Calculated properties

r2SCAN+SOC gives a (100)-oriented surface of MgPb2SSe2 in Imm2, No. 44 (4.1 Å thick) (remark: doubtful: it includes the strain energy of another functional's geometry) a specific surface energy of 0.26 J/m2.
DFT-LDA gives the (110) surface of Mg2Pd3Zn in P4/mmm (8.4 Å film) (remark: doubtful: it includes the strain energy of another functional's geometry) a specific surface energy of 1.65 J/m2.
GGA-PBEsol gives a (001)-oriented surface of titanium dioxide in Pnma, No. 62 (13.6 Å thick) a specific surface energy of 0.79 J/m2. In experiments on TiO2 (rutile, P42/mnm), the mean surface energy is 2.2 J/m² (surface enthalpy).
HSE gives a (100)-oriented surface of Ti2Zn5Si in Pbam, No. 55 (10.9 Å thick) (remark: doubtful: it includes the strain energy of another functional's geometry) a specific surface energy of 1.93 J/m2.
r²SCAN gives the (101) surface of ThFe2Ge2 in I4/mmm (7.5 Å film) (remark: doubtful: the cells may differ in a second way, such as a distortion that only some of them made, so their differences needn't come from the stated change) a specific surface energy of 1.90 J/m2.
GGA-PBEsol gives the (110) surface of TaMo in P4mm (9.0 Å film) a specific surface energy of 2.96 J/m2.
GAM gives a (010)-oriented surface of La6PAs5 in C2/m, No. 12 (6.5 Å thick) (remark: doubtful: it includes the strain energy of another functional's geometry) a specific surface energy of 0.98 J/m2.
HSE predicts that the (11-20) surface of PtPdNi2 in R-3m (5.3 Å film) (remark: doubtful: it includes the strain energy of another functional's geometry) has a specific surface energy of 1.81 J/m2.
r²SCAN predicts that the (100) surface of ZrTiZnGa in I-4m2 (6.2 Å film) has a specific surface energy of 1.70 J/m2.
GGA-PBEsol predicts that a (10-10)-oriented surface of V2W7 in P-3m1, No. 164 (15.2 Å thick) has a specific surface energy of 3.74 J/m2.
SevenNet-l3i5 (machine-learned potential) predicts that the (100) surface of W2Co in I4/mcm (11.8 Å film) has a specific surface energy of 3.89 J/m2.
optB88-vdW gives a (110)-oriented surface of FeRhAl2 in P4/mmm, No. 123 (8.2 Å thick) (remark: doubtful: it includes the strain energy of another functional's geometry) a specific surface energy of 2.22 J/m2.
HISS predicts that a (100)-oriented surface of ScMo5 in Cmmm, No. 65 (11.1 Å thick) (remark: doubtful: it includes the strain energy of another functional's geometry) has a specific surface energy of 2.78 J/m2.
BEEF-vdW predicts that the (010) surface of La2YIn3Te6 in C2/m (13.3 Å film) (remark: doubtful: it includes the strain energy of another functional's geometry) has a specific surface energy of 0.48 J/m2.
r²SCAN predicts that the (010) surface of NbV2W3Mo6 in Cmmm (9.4 Å film) has a specific surface energy of 3.73 J/m2.
EAM (force field) gives a (010)-oriented surface of Au7Ag5 in C2/m, No. 12 (13.0 Å thick) a specific surface energy of 1.23 J/m2.
PET-OMat-S (machine-learned potential) predicts that a (110)-oriented surface of SrSnS2 in P21/m, No. 11 (8.8 Å thick) has a specific surface energy of 0.27 J/m2.
GAM predicts that a (001)-oriented surface of HfAg in P4/nmm, No. 129 (19.6 Å thick) has a specific surface energy of 3.30 J/m2.
SCAN+rVV10 gives the (001) surface of Rh2Si in Pnma (11.1 Å film) (remark: doubtful: it includes the strain energy of another functional's geometry) a specific surface energy of 2.68 J/m2.
GGA-PBEsol predicts that a (110)-oriented surface of Nb5Mo4Al in P4/mmm, No. 123 (6.9 Å thick) has a specific surface energy of 2.70 J/m2.
HSE gives a (11-20)-oriented surface of cesium hexafluoroplatinate(IV) in P-3m1, No. 164 (9.3 Å thick) a specific surface energy of 0.28 J/m2.
PBEsol+SOC predicts that a (010)-oriented surface of GdRu2B2 in Fddd, No. 70 (6.7 Å thick) has a specific surface energy of 2.26 J/m2.
HSE predicts that a (100)-oriented surface of YMn2B2 in I4/mmm, No. 139 (5.1 Å thick) (remark: doubtful: it includes the strain energy of another functional's geometry) has a specific surface energy of 1.99 J/m2.
r²SCAN predicts that a (10-11)-oriented surface of TiAg2 in P6/mmm, No. 191 (8.9 Å thick) has a specific surface energy of 1.38 J/m2.
r²SCAN predicts that a (0001)-oriented surface of BaPb3 in R-3m, No. 166 (22.9 Å thick) has a specific surface energy of 0.37 J/m2.
PET-MAD-S 1.6 (machine-learned potential) gives a (100)-oriented surface of TiAlN in I-4m2, No. 119 (8.3 Å thick) a specific surface energy of 1.21 J/m2.
r²SCAN predicts that a (100)-oriented surface of Ga2Al3As3Sb2 in I-4m2, No. 119 (4.2 Å thick) has a specific surface energy of 0.56 J/m2.
r2SCAN+D3(BJ) predicts that a (001)-oriented surface of IrGa2O6 in Pnnm, No. 58 (12.5 Å thick) has a specific surface energy of 1.85 J/m2.
PET-OMat-S (machine-learned potential) gives the (110) surface of Zr2PdGa in P4/mmm (6.4 Å film) a specific surface energy of 1.36 J/m2.
HSE gives a (0001)-oriented surface of sodium bismuthide in P-3c1, No. 165 (14.4 Å thick) a specific surface energy of 0.25 J/m2.
PET-OMat-S (machine-learned potential) gives the (010) surface of GeSe in Imm2 (15.8 Å film) a specific surface energy of 0.14 J/m2.
PET-OMat-S (machine-learned potential) gives a (010)-oriented surface of ordered PbSe0.6Te0.4 in Immm, No. 71 (6.3 Å thick) a specific surface energy of 0.08 J/m2.